At the r2SCAN+rVV10 level, Ba2HfTe2Se2 (space group I4/mmm) shows a static dielectric constant of 30.9.

According to r2SCAN+rVV10, Be1 F7 Na1 Sn1 (space group P21/c) has a static dielectric constant of 3.7.